HSE06@PBE predicts that the (110) surface of zinc-blende SiGe (F-43m) (13.8 Å film, hydrogen-capped) has a theoretical smallest direct gap of 1.497 eV.
r²SCAN gives the point defect As(Si) in tetragonal HfZr3Si4S4 (I4mm) (25% As) a lattice constant a of 5.078 Å, a lattice constant c of 16.01 Å, a mean distance from the doped site to its 8 nearest neighbours of 2.677 Å and a change in volume per atom of 1.359 %.
GGA-PBEsol predicts that Cr2PAs (Pmn21) has a density of states within about 0.2 eV of the Fermi level of 0.911 states/eV per atom, a shear modulus (Hill average) of 121.2 GPa, a Young's modulus (Hill average) of 301.1 GPa, a Poisson's ratio (Hill average) of 0.242, a longitudinal speed of sound in a polycrystal of 7.212 km/s and a transverse speed of sound in a polycrystal of 4.205 km/s.
GGA-PBE predicts that the (010) surface of Lu2InAl2As (Amm2) (4.2 Å film) has a density of states within about 0.2 eV of the Fermi level of 0.635 states/eV per atom.
GGA-PBE predicts that the (001) facet of rocksalt cadmium monosulfide (10.8 Å film) (remark: doubtful: it includes the strain energy of another functional's geometry) has a surface energy of 0.18 J/m2.
rev-vdW-DF2 gives an ultrathin sheet of trigonal TaInPI (P3m1) (3 layers) a mean distance to the nearest neighbour of 2.619 Å, a height between the outermost atoms of 25.87 Å and a mean spacing of the layers of 9.879 Å.
HSE06@PBE predicts that the (110) facet of zincblende tin monocarbide (9.0 Å film, hydrogen-capped) has a theoretical band gap of 2.51 eV.
GGA-PBEsol predicts that the (001) surface of HfZr4N5 (I4/m) (6.8 Å film) has a work function of 2.28 eV.
GGA-PBEsol gives a neutral Te vacancy in Sn2S3Te (R-3m) (24-atom cell) a mean outward shift of the defect site's first shell of neighbours of 0.079 Å and a largest shift of a host atom of 0.478 Å.
GGA-PBEsol predicts that rhombohedral La3LuZr4O14 (R-3m) has a formation energy of -3.54 eV/atom.
PET-OMAD-S (machine-learned potential) predicts that Pb9Cd3SeS5Te6 (Cm) has a transverse speed of sound in a polycrystal of 1.605 km/s and an elastic Debye temperature of 176.1 K.
GGA-PBEsol gives the point defect W(Mo) in tetragonal VMoC (I-4m2) (25% W) a density of states within about 0.4 eV of the Fermi level of 0.711 states/eV per atom.
GGA-PBE predicts that orthorhombic Ru2CoCuAl2 (Cmmm) has a theoretical band gap of 0.00 eV.
LDA gives the point defect Cs(K) in cubic KB3H3 (Fm-3m) (1 in 8) a theoretical widest gap near the Fermi level of 4.657 eV and a theoretical gap between filled and empty levels of 4.657 eV.
r²SCAN gives the (11-20) facet of rhombohedral lithium metaniobate (R3c) (10.1 Å film) (remark: doubtful: it includes the strain energy of another functional's geometry) a surface energy of 1.17 J/m2.
GGA-PBE predicts that the (11-20) facet of hexagonal RhCo (P-6m2) (8.0 Å film) has a net magnetic moment of 1.35 μB/atom.
GGA-PBEsol gives a neutral Mg vacancy in a sheet of MgNSe3 (30-atom cell) (remark: doubtful) a work function of 5.25 eV.
MACE-MPA-0 (machine-learned potential) gives the point defect V(N)^0 (site 1 of 8) in monoclinic ScGa4Al3N8 (Pm) (32-atom cell, from the pure elements) a formation energy of 2.80 eV.
RPBE gives trigonal NaAg3C2O6 (P-3m1) (remark: doubtful: it includes the strain energy of another functional's geometry) an energy of mixing from Na2CO3 and Ag2CO3 in the P63/mmc structure of -11.27 meV/atom.
HSE06@PBE gives the (010) facet of monoclinic Pb2SnS3 (P2_1/m) (8.4 Å film) an ionization energy of 5.07 eV.
GGA-PBE gives the (11-20) facet of hexagonal titanium monosulphide (P-6m2) (9.8 Å film) a theoretical band gap of 0.00 eV.
GGA-PBEsol predicts that the (11-20) surface of rhombohedral Al4C3 (R-3m) (6.7 Å film) has an ionization energy of 4.80 eV.
GGA-PBEsol predicts that L12 Ni3Pt has a lattice constant a of 3.599 Å, a density of 13.22 g/cm³, a mean distance to the nearest neighbour of 2.545 Å and a shortest distance between two atoms of 2.545 Å. In experiments on it, a = 3.65 Å (L1_2).
GGA-PBEsol gives monoclinic Hf2Zr3VN6 (C2) a volume of 11.2 Å³/atom.